Computed values

| Formula | Symmetry | System | Functional | Remark | Result |
|---|---|---|---|---|---|
| (100) AgHg₂BSe₄ surface | No. 82 | 14.4 Å film | DFT-LDA | - | VBM depth below vacuum 5.52 eV |
| strontium zinc tungsten oxide (Sr₂ZnWO₆) | No. 87 | substitutional K impurity at the Sr site (K_Sr), 1 in 6 | AM05 | doubtful: the moment doesn't fit the electron count, so bands are partly filled on this k-mesh | total magnetic moment per cell 0.650 μ_B; max. atomic spin moment ms 0.043 μ_B |
| ordered Pb₂SnSTe₁.₅Se₀.₅ | No. 8 | - | HSE | - | mixing energy relative to Pb₂SnSTe₂ and Pb₂SnSSe₂ in the P3m1 structure 6.567 meV per atom |
| tantalum ruthenium arsenide (Ta₂Ru₅As) | No. 55 | - | GGA-PBEsol | without LO-TO splitting | ω_max(Γ) 281 cm⁻¹ |
| D03 Fe₃Al | - | substitutional Hg impurity at the Al site (Hg_Al), 1 in 8 | r²SCAN | - | density of states N(E) averaged over approximately EF ± 0.4 eV 0.746 states/eV per atom; electron spin polarization in an energy window around EF -54.97 %; total magnetic moment per cell 60.71 μ_B; max. atomic spin moment ms 2.705 μ_B |
| La-Rh-Ga compound LaRhGa₅ | No. 123 | neutral La self-interstitial (Laᵢ), 28-atom cell, from the pure elements | r2SCAN+SOC | doubtful: it includes the strain energy of another functional's geometry | E_f -1.79 eV |
| Co-Pt-Ni compound Co₂Pt₂Ni₃ | No. 8 | - | r²SCAN | - | magnetic moment per atom 0.92 μB per atom |
| (112̄0) Ga₅N₂As₂Sb surface | No. 160 | 7.4 Å film | HSE | - | calculated direct gap Eg,dir 1.753 eV |